Crystal	Space group	Case	expt.	Theory	Remark	Surface energy per unit area [J/m²]
CoLiF$_4$	No. 14	(010) face, 9.6-Å-thick slab	-	WC	not the ground state; doubtful: it includes the strain energy of another functional's geometry	0.46
Ga$_5$PAs$_2$Sb$_2$	No. 44	(100) face, 6.3-Å-thick slab	-	DFT-PBE	-	0.54
WTa	No. 65	(100) face, 9.6-Å-thick slab	-	PET-MAD-S 1.6 (machine-learned potential)	-	3.51
Al$_2$CuNi	No. 123	(110) face, 8.2-Å-thick slab	-	DFT-PBE	doubtful: it includes the strain energy of another functional's geometry	1.26
TaYSi$_2$	No. 26	(010) face, 5.3-Å-thick slab	-	MACE-MPA-0 (machine-learned potential)	-	1.51
NbTaC$_2$	No. 187	(11$\bar{2}$0) face, 7.6-Å-thick slab	-	PW91	doubtful: it includes the strain energy of another functional's geometry	2.45
δ-HfN	-	(001) face, 13.6-Å-thick slab	-	DFT-PBE	-	1.42
Fe$_6$NbGe$_6$	No. 191	(10$\bar{1}$1) face, 11.5-Å-thick slab	-	PET-OMat-S (machine-learned potential)	-	1.28
NiCoFe	No. 107	(100) face, 3.7-Å-thick slab	-	WC	doubtful: it includes the strain energy of another functional's geometry	3.12
NiRuSi$_4$	No. 12	(100) face, 12.5-Å-thick slab	-	MACE-MPA-0 (machine-learned potential)	-	1.21
BiGaZnNi	No. 156	(11$\bar{2}$0) face, 6.1-Å-thick slab	-	SevenNet-l3i5 (machine-learned potential)	-	0.53
6H-ZnS	-	(10$\bar{1}$0) face, 11.1-Å-thick slab	-	DFT (LDA)	doubtful: it includes the strain energy of another functional's geometry	1.07
In$_3$P$_2$Sb	No. 156	(11$\bar{2}$0) face, 4.3-Å-thick slab	-	DFT-PBEsol	-	0.43
InScO3	C2/m	(100) surface, 5.7 Å film	-	MACE-MPA-0+D3(BJ) (machine-learned potential)	-	1.13
δ-TiH$_2$	No. 225	(111) face, 23.0-Å-thick slab	-	DFT-r2SCAN	doubtful: it includes the strain energy of another functional's geometry	1.36
Pb$_4$Pt	No. 68	(001) face, 13.4-Å-thick slab	-	optB88-vdW	-	0.57
Fe2CoCu	Pmmm	(110) surface, 6.2 Å film	-	PET-OMat-S (machine-learned potential)	-	1.98
Zn$_2$BeSSe$_2$	No. 156	(11$\bar{2}$0) face, 9.5-Å-thick slab	-	DFT-PBEsol	-	0.30
Ni$_2$FeMn	No. 119	(100) face, 3.5-Å-thick slab	-	PET-OMat-S (machine-learned potential)	not the ground state	2.15
Bi$_2$Cu	No. 140	(101) face, 11.0-Å-thick slab	-	DFT-PBEsol	-	0.41
CoPdSi2	P21	(100) surface, 13.8 Å film	-	MACE-MPA-0 (machine-learned potential)	-	1.10
Al$_3$Sb$_2$As	No. 156	(11$\bar{2}$0) face, 6.4-Å-thick slab	-	MACE-MPA-0 (machine-learned potential)	-	0.49
In3P2As	Imm2	(010) surface, 19.2 Å film	-	RPBE	-	0.51
Ni	Fm-3m	(111) surface, 4.0 Å film	Ni (Fm-3m): mean surface energy 1.94 J/m² (at melting point, in vacuum, zero creep)	DFT-PBEsol	-	2.27